First-principles data

[DFT (PBEsol)] GaLiTe2 (R3m, #160), neutral Te vacancy (next to 3 Ga and 1 Li), supercell size: 28 atoms: DOS within ~0.4 eV of EF = 0.248 states/eV per atom